Simulation summary

Compound & Space group & Case & Theory & Remark & Result \\
\hline
rhombohedral ordered Sn$_{0.5}$Si$_{0.125}$Ge$_{0.375}$ & R3m & -0.75% axial strain in the [0001] direction & GFN1-xTB (tight binding) & - & cell volume per atom 28.1 Å^3/atom \\
monoclinic PtZrSe$_{3}$Te & Pm & - & r²SCAN+rVV10 & - & a-axis length 6.160 Å; b-axis lattice constant 3.793 Å; c 6.271 Å; mass density 7.375 g/cm3; mean nearest-neighbor separation 2.586 Å; lattice parameter β (conventional cell) 90.59 degrees \\
hexagonal RuI$_{3}$ (ruthenium(III) iodide) & P6$_{3}$/mcm & shear strain of +3% between the [0001] and [1$\bar{1}$00] directions & HSE06+D3(BJ) & doubtful: the cells may be in different spin or electronic states, so their differences needn't come from the stated change & average DOS within approximately ±0.2 eV of the Fermi level 0.157 states/eV per atom \\
monoclinic Si$_{2}$HCl$_{5}$ & P2$_{1}$/c & +2.4% axial strain in the [001] direction & rVV10 & - & cell volume per atom 25.7 Å^3/atom \\
C6Br4O6Ru2 & C2/m & +3.6% shear strain between [100] and [010] & HSE06+D3 & doubtful & harmonic mean of the directional hole effective masses 5.099 m₀ \\
tetragonal IrMn & P4/mmm & ε$_{biax}$ = +1% in the (001) plane & PBEsol & - & average DOS within approximately ±0.4 eV of the Fermi level 0.989 states/eV per atom; largest on-site spin moment 2.128 μB; orbital magnetic moment of the most magnetic element 0.064 μB; E$_{strained}$ − E$_{unstrained}$ 3.233 meV per atom; ⟨σ$_{∥}$⟩ (tension positive) 3.927 GPa \\
tetragonal TiPt$_{5}$P & P4/mmm & ε$_{biax}$ = +1% in the (001) plane & PET-OMat-S (machine-learned potential) & - & E$_{strained}$ − E$_{unstrained}$ 2.841 meV per atom; ⟨σ$_{∥}$⟩ (tension positive) 2.881 GPa \\
orthorhombic CuRhNi$_{2}$Al$_{2}$ & Amm2 & - & HSE06 & - & average DOS within approximately ±0.2 eV of the Fermi level 0.328 states/eV per atom \\
PbHg3Te4 & I-42m & - & r2SCAN & - & average electron effective mass 0.19 m₀ \\
triclinic Li$_{2}$HSbS$_{4}$ & P1 & - & GAM & - & cell volume per atom 22.5 Å^3/atom \\
monoclinic In$_{4}$Ga$_{2}$AlAs$_{7}$ & C2 & ε$_{biax}$ = +1.6% in the (001) plane & r²SCAN+D4 & - & calculated minimum vertical band gap 0.377 eV \\
C4Cl6 & C2/m & at 1.5 GPa & DD-RSH-CAM & - & calculated minimum vertical band gap 7.804 eV \\